- Ni6CuGa5 [Cmmm, orthorhombic]: r²SCAN ħω_p (intraband, unscreened) 6.24 eV, minimum principal-axis bare plasma energy ħω_p,min 5.91 eV, lowest volume plasmon energy E_p 15.96 eV, −ε′/ε″ (633 nm) 0.25, solar absorptance of an opaque sample 38 %, VLT (10 nm film) 40 %